When the Ni$_{\mathrm{i}}$ defect in Sc$_8$C$_4$N (R-3m, No. 166) is calculated with r2SCAN (remark: with one C atom pushed out of its site, with the framework broken), the binding energy of one added Ni atom is -0.84 eV.
We ran r2SCAN on HfTi$_4$N$_4$ (C2/m, No. 12) and found that its energy of formation is -1.76 eV per atom.